r2SCAN+rVV10 run on W3TeF16 (P-1, triclinic), no spin finished: calculated smallest valence-to-conduction band separation at the same k-point = 0.68 eV
HSE06 run on V2TeO7 (P212121) finished: calculated smallest valence-to-conduction band separation at the same k-point = 3.61 eV, calculated band gap with SOC = 3.59 eV